Calculated properties

MACE-MPA-0 (machine-learned potential) gives ZnPbSe₂ (No. 26) (remark: without LO-TO splitting) a top zone-centre optical mode of 194 cm^-1.